Computed values

Compound & Space group & System & Functional & Remark & Smallest-magnitude principal value of the ¹⁷O hyperfine tensor [MHz] & ¹⁷O principal hyperfine coupling constant (middle by magnitude) [MHz] & Largest-magnitude principal value of the ¹⁷O hyperfine tensor [MHz] & A$_{iso}$^core(¹⁷O) [MHz] \\
\hline
alpha-alumina & R-3c, #167 & Si$_\text{Al}$–Si$_\text{Al}$ complex, charge +1, spin 1/2, about C1 symmetry, nucleus: O with 3 Al at 1.81 to 1.91 Å, 2.29 Å from the atom with the most spin & HSE06 hybrid DFT & this charge is never the stable one & -91.2 & -91.3 & -131 & 9.11 \\
monoclinic hafnium oxide & - & N$_\text{O}$–Sc$_\text{Hf}$ complex, charge +1, spin 1/2, on the O site with 3 Hf at a mean 2.08 Å, about C1 symmetry, nucleus: O with 3 Hf at 2.05 to 2.11 Å, 2.72 Å from the atom with the most spin & HSE06 hybrid DFT & - & -4.32 & -4.41 & -18.8 & 3.78 \\